Calculated properties

With HISS, we obtain for an N dangling bond (backed by two Si and one Ga) with added F near the interface of Si3N4 on the polar faces of Al0.25Ga0.75N (1.4 Å into the amorphous Si3N4 from interface 1, the metal face, (0001), of Al0.25Ga0.75N against Si3N4) (remark: one site in one model; a metastable level in HSE06; a lower structure may be missing; a nearby site is lower; a lower state of another sort isn't counted; the carrier is trapped on other atoms nearby; the same calculation in HSE06 missed its lab check) a transition level above valence band of Al0.25Ga0.75N (+1/0) of 1.00 eV.
With HSE06, we obtain for V_N near the interfaces of SiO2 on polar-terminated Al0.25Ga0.75N (0.7 Å into the Al0.25Ga0.75N from interface 2, the N face, (000-1), of Al0.25Ga0.75N against SiO2, at a site bonded to 1 Al + 2 Ga + 1 Si) (remark: one site in one model; one charge is only metastable; the defect moves or rebonds away from this site; this method missed its lab check) a transition level above valence band of Al0.25Ga0.75N (0/-1) of 3.86 eV, a transition level below conduction band of Al0.25Ga0.75N (0/-1) of -0.14 eV, a transition level above valence band of amorphous SiO2 (0/-1) of 4.74 eV and a transition level below conduction band of amorphous SiO2 (0/-1) of 2.74 eV.